Computed values

Within PET-OMat-S (machine-learned potential), Ca replacing Cu in copper zinc iodide (Cu2ZnI4) [No. 121] (1 in 10) is found to have a ΔE_sub of -2.2 eV.
A neutral Pd interstitial in YPtPdIn intermetallic [No. 186] (32-atom cell) was studied in optB88-vdW, where its electronic DOS in a window of about ±0.4 eV centered on the Fermi energy equals 0.502 states/eV per atom.